Simulation summary

When zinc mercury telluride (Zn3HgTe4) (P-43m) is calculated with SCAN (remark: doubtful: it includes the strain energy of another functional's geometry), the ΔH_mix relative to HgTe (F-43m) and ZnTe (F-43m) is 8.998 meV atom⁻¹.

We ran PBEsol+D3(BJ)-ATM on zinc mercury telluride (ZnHg3Te4) (P-43m) and found that its ΔH_mix relative to HgTe (F-43m) and ZnTe (F-43m) is 7.733 meV atom⁻¹.